crystal  space group  method  remark  result
Zn4Zr5  P6_3/mcm  r2SCAN  -  shear modulus 48.2 GPa; Young's modulus 125 GPa; Poisson ratio 0.30; density 6.92 g/cm³; hydrostatic bulk modulus 102 GPa; universal anisotropy index 0.10
Ba4GeZn3  Pmm2  r2SCAN  -  log moment slope with log volume -0.46; hydrostatic bulk modulus 18.4 GPa
Cs3Bi3PaSe8  R-3m  r2SCAN+rVV10  -  nearest neighbours (Pa–Se) 2.88 Å; nearest neighbours (Bi–Se) 2.95 Å; nearest neighbours (Cs–Se) 3.58 Å
Al2Pd4YZr  P-6m2  r2SCAN  -  electrons per atom (filled shells, Y 4d) 1.9; band centre from the Fermi level (filled shells, Y 4d) -2.47 eV; electrons per atom (filled shells, Zr 4d) 2.8; band centre from the Fermi level (filled shells, Zr 4d) -2.51 eV; electrons per atom (filled shells, Pd 4d) 9.3; band centre from the Fermi level (filled shells, Pd 4d) -3.71 eV
Tl4Mg3Cl10  I4/mmm  r2SCAN+rVV10  -  mean Bader basin volume (Tl) 30.8 Å³; mean Bader basin volume (Mg) 5.3 Å³; mean Bader basin volume (Cl) 29.0 Å³
Ga2Mn6N  P4/mmm  r2SCAN  -  mean Bader charge (Mn) 0.49 e; mean Bader charge (Ga) -0.64 e; mean Bader charge (N) -1.68 e
CeK3P2S8  P2_1/c  r2SCAN+rVV10  -  other spins edge below the valence band top 1.17 eV; other spins edge above the conduction band bottom 0.58 eV
C2GaTaTi2  P6_3/mmc  r2SCAN  -  elastic constant (C11) 366 GPa; elastic constant (C12) 95.2 GPa; elastic constant (C13) 110 GPa; elastic constant (C33) 305 GPa; elastic constant (C44) 139 GPa
inverse spinel CuGa2O4  Imma  r2SCAN  -  electron mass (along b) 9.1 m_e; electron mass (along a) 15 m_e
Fe4PdZr5  P4/mmm  r2SCAN  -  formation energy -0.2 eV/atom
Bi3Mo2O12Sc  C2/c  r2SCAN shifted to the HSE06 gap  -  refractive index at 589 nm (along b) 2.31; refractive index at 589 nm (at 18° from c) 2.36; refractive index at 589 nm (at 33° from a) 2.39
La3Sn2Zn3  Cmcm  r2SCAN  -  colour CIELAB (L*) 74; colour CIELAB (a*) -1; colour CIELAB (b*) 3; colour CIELAB (C*) 3
RbMgVCl6  C2  r2SCAN+U+rVV10  -  mean spins with what they induce (V) 2 μB
CrGeLiTe3  P2_1/m  r2SCAN+rVV10  -  computed band gap 0.5 eV
AuNb3Ru2  P4/mmm  r2SCAN  metallic, and in good metals electrons carry most of the heat  bulk over shear modulus 2.94; longitudinal sound speed 5.25 km/s; transverse sound speed 2.54 km/s; mean sound speed 2.86 km/s; Debye temperature 334 K; minimum lattice thermal conductivity 0.89 W/(m K)
O7Pa2Rb2Sr  I4/mmm  r2SCAN shifted to the HSE06 gap+SOC  -  onset of direct absorption at 1 per μm 5.14 eV; computed onset above band gap 0.47 eV; onset of direct absorption at 10 per μm 5.94 eV; direct absorption at 589 nm 0.00 per μm; efficiency of an ideal solar cell 0.5 μm thick by direct absorption 0.0 %